With DFT-r2SCAN, we obtain for Sr_{Ga} in ZnInGaO₄ (R3m) (ordered model, charge -1) a d(Sr–O) for the 3 closest O atoms of 2.28 Å, a radial force constant k_r between Sr and each of its 3 nearest O neighbours of 7.8 eV/Å², a separation between strontium and its 4th closest neighboring oxygen atom of 2.30 Å, a Sr–O stretching force constant for the 4th nearest O atom of 6.5 eV/Å², a separation between strontium and its 5th closest neighboring oxygen atom of 2.38 Å and a Sr–O stretching force constant for the 5th nearest O atom of 4.5 eV/Å².